Computed values

Compound & System & Functional & Remark & Lowest-formation-energy charge state with the Fermi level at the valence band edge of 4H-SiC [e] & Thermodynamically stable charge state with the Fermi level at the 4H-SiC CBM [e] \\
\hline
hydrogen interstitial near the interface of nitrided SiO2 on polar 4H-SiC surfaces & defect 3.5 Å deep in amorphous SiO2 from interface no. 1, nitridated SiO2 on the Si face of (0001) 4H-SiC, bonding to 1 O at net charge +1 and 1 Si at -1 & DFT-HSE06 & one site in one model; shallow levels aren't counted; its depth differs with its charge & 1 & -1 \\
interstitial hydrogen close to the interface of Al2O3 with the (0001) face of 4H-SiC & 4.9 Å into the amorphous Al2O3 from interface 1, the Si face, (0001), of 4H-SiC against Al2O3, bonded to 1 O at charge +1, bonded to 2 Al at charge -1 & DFT-HSE06 & one site in one model; shallow levels aren't counted; its depth differs with its charge & 1 & -1 \\